* orthorhombic BeBaH2F2 (space group #62): G0W0 with spin-orbit coupling theoretical energy gap 7.3 eV
* rhombohedral Sn4InSb (space group #166): DFT (r2SCAN) V/N 35 Å³/atom